According to r2SCAN, Bi2 F2 O9 Rb2 Se3 (space group Cm, monoclinic) has an elastic constant (C46) of -0.3 GPa.
At the r2SCAN+U level, vanadium(IV) oxide(A) (space group P4/ncc, tetragonal) shows an elastic constant (C11) of 208 GPa, an elastic constant (C12) of 109 GPa, an elastic constant (C13) of 138 GPa, an elastic constant (C33) of 316 GPa, an elastic constant (C44) of 52.9 GPa and an elastic constant (C66) of 54.4 GPa.
At the r2SCAN+rVV10 level, Ba2Zn2SnAs4 (space group C2/m) shows an elastic constant (C46) of 12.3 GPa.
At the r2SCAN level, O7 Rb6 Si2 (space group P2₁/c, monoclinic) shows an elastic constant (C46) of 1.4 GPa.
According to r2SCAN+rVV10, C₄H₁₂CoN₂O₆S₂ (space group P2₁/c, monoclinic) has an elastic constant (C11) of 47.6 GPa, an elastic constant (C12) of 14.5 GPa, an elastic constant (C13) of 14.1 GPa, an elastic constant (C22) of 27.4 GPa, an elastic constant (C23) of 20.7 GPa and an elastic constant (C33) of 44.7 GPa.
At the r2SCAN+rVV10 level, Al1 Ga2 Te3 (space group C2/m, monoclinic) shows an elastic constant (C11) of 27.7 GPa, an elastic constant (C12) of 16.7 GPa, an elastic constant (C13) of 11.4 GPa, an elastic constant (C22) of 78.4 GPa, an elastic constant (C23) of 8.8 GPa and an elastic constant (C33) of 58.4 GPa.
At the r2SCAN level, MnFe4Ga (space group P-1) shows an elastic constant (C11) of 228 GPa, an elastic constant (C12) of 87.3 GPa, an elastic constant (C13) of 84.4 GPa, an elastic constant (C22) of 212 GPa, an elastic constant (C23) of 115 GPa and an elastic constant (C33) of 200 GPa.
At the r2SCAN+U level, Ba3 Mn2 O9 W1 (space group P-3m1, trigonal) shows an elastic constant (C11) of 262 GPa, an elastic constant (C12) of 92.2 GPa, an elastic constant (C13) of 74.1 GPa, an elastic constant (C33) of 281 GPa, an elastic constant (C44) of 65.6 GPa and an elastic constant (C14) of 25.6 GPa.